DFT results

With r2SCAN, we obtain for a substitutional As impurity at the Te site (As(Te)) (next to 1 Ag and 3 Mn) in MnAgNaTe2 (P3m1, #156) (1 out of 12) (remark: not the ground state) a total magnetization of the cell of 29.01 Bohr magnetons and a largest on-site spin moment of 4.527 Bohr magnetons.
Calculations on neutral antisite Ga on the S sublattice (Ga(S)) in Ga2SeS (R3m, #160) (cell size N_atoms = 28) with r2SCAN+D3(BJ) yield a total magnetization of the cell of 0.999 Bohr magnetons and a largest on-site spin moment of 0.158 Bohr magnetons.
With r2SCAN+rVV10, we obtain for a two-dimensional (2D) nanosheet of CaGe2As2 (R-3m, #166) (3 layers thick) a mean nearest-neighbour distance of 2.660 angstrom, a vertical height h between the lowest and highest atoms of 23.02 angstrom and a mean interlayer distance of 8.311 angstrom.
Calculations on VMn2Si (F-43m, #216) with PBEsol (remark: doubtful) yield an atomic volume of 11.4 Å³/atom.
Calculations on Cu2BeBr4 (100) (I-42m, #121) (14.0 Å thick film) with HSE06 yield a calculated lowest direct band-gap energy E_dir of 3.836 eV.
With HISS, we obtain for Sr5Si4 (C2/m, #12) a DOS within ~0.2 eV of EF of 0.237 states/eV per atom.
With BEEF-vdW, we obtain for a film with its surfaces parallel to the (010) planes of CuAg5 (film thickness ca. 8 Å, Miller–Bravais indices {11-20} in the hexagonal parent, Cd substitution at the outermost Ag positions) a work function of 4.10 eV.
Calculations on BiSc2O (P4/nmm, #129) with HSE06 yield a calculated energy band gap of 0.00 eV.